Computed values

zinc blende BN, vacancy-vacancy pair (V_B–V_N), charge -2, atom: B with 4 N at 1.47 to 1.62 Å, 2.5 Å from the defect / HSE06 ΔSCF on r2SCAN geometries (remark: such values missed their lab check, which had only other elements) / B 1s core-level shift (CLS) referenced to the ideal bulk crystal -1.81 eV